Calculated properties

Formula	Space group	System	Method	Remark	b(¹⁰⁷Ag) (A∥ = a + 2b) [MHz]
3C-SiC	F-43m	Ag on Si's site, 3C polytype, charge 0, spin 3/2, about Td symmetry, nucleus: Ag with 4 C at 2.14 Å, part of the defect and with the most spin	r2SCAN on HSE06 geometries	transition-metal guests' couplings missed their lab check; the orbital term is left out, and may be large	0.00
alpha-alumina	R$\bar{3}$c	$\mathrm{Ag_{Al}}$ defect, charge 0, spin 1, about C3 symmetry, nucleus: Ag with 6 O at 2.04 to 2.13 Å, part of the defect and with the most spin	DD-PBE0 on HSE06 geometries	transition-metal guests' couplings missed their lab check; the orbital term is left out, and may be large	1.67